DFT results

formula; space group; system; theory; result
BiNiO(AsO4); P21/c; -; r2SCAN+U; K_0 87 GPa
(011) PtAl₁₆Ti₇O₄₀ surface; Fmm2, no. 42; -; r²SCAN; surface energy per unit area 1.06 J/m2
yttrium orthoaluminate perovskite; -; -; G₀W₀@r2SCAN; calculated electronic energy gap E_g in the G0W0 approximation 8.38 eV
Al16SnSi7Se8; I-4; -; r2SCANh; atomic volume 23.7 Å3/atom
Hf3Al3C; Fd-3m; -; r²SCAN; K_0 144 GPa
V₅Mo₄Al; P4/mmm, no. 123; -; r2SCAN+rVV10; K_0 204 GPa
TaW8; I4/mmm; (101) surface; r2SCAN+rVV10; work function Φ 4.18 eV
Cu₂Sn; P4/nmm, no. 129; -; r2SCAN+rVV10; E_f 0.02 eV atom⁻¹
LaMgAg; P6̄2m, no. 189; -; r²SCAN; E_f -0.27 eV atom⁻¹
La6Ge2SbTe3; C2/m; -; r2SCAN+rVV10; magnetic moment per atom 0.00 μB/atom
tin sesquioxide (Sn₂O₃); R3̄, no. 148; (0001)-oriented surface; r²SCAN; surface energy per unit area 0.03 J/m2
Si₂Se; Cmcm, no. 63; -; HSE06+D3; magnetic moment per atom 0.00 μB/atom